We ran PBE on Ag3ClF2 in No. 139 (remark: doubtful: the cell and its end members may not have kept one structure) and found that its ΔH_mix relative to AgF (Fm-3m) and AgCl (Fm-3m) is 16.15 meV per atom.